{"compound": "Al", "space_group": "Fm-3m", "system": "sulfur atoms randomly occupying aluminum lattice sites, 2.9 defects per 100 lattice sites", "method": "DFT-PBEsol", "remark": "many defects may have changed form on relaxing", "root mean square deviation (RMSD) of atomic positions from the lattice sites [Å]": 0.16, "peak principal strain w.r.t. the perfect crystal of equal volume, any cell, error up to 2 percentage points [%]": 1.0}
{"compound": "W", "space_group": "Im-3m", "system": "gallium atoms randomly occupying tungsten lattice sites, 3.0 defects per 100 lattice sites", "method": "DFT-PBEsol", "root mean square deviation (RMSD) of atomic positions from the lattice sites [Å]": 0.02, "peak principal strain w.r.t. the perfect crystal of equal volume, any cell, error up to 2 percentage points [%]": 0.1}
{"compound": "TiSi2", "space_group": "Fddd", "system": "randomly placed Sn atoms on Si sites, 11.9 per 100 lattice sites, or 18% of the Si sites", "method": "DFT-PBEsol", "root mean square deviation (RMSD) of atomic positions from the lattice sites [Å]": 0.12, "peak principal strain w.r.t. the perfect crystal of equal volume, any cell, error up to 2 percentage points [%]": 0.5}
{"compound": "Ir", "space_group": "Fm-3m", "system": "tin atoms randomly occupying iridium lattice sites, 12.0 defects per 100 lattice sites", "method": "DFT-PBEsol", "root mean square deviation (RMSD) of atomic positions from the lattice sites [Å]": 0.08, "peak principal strain w.r.t. the perfect crystal of equal volume, any cell, error up to 2 percentage points [%]": 0.2}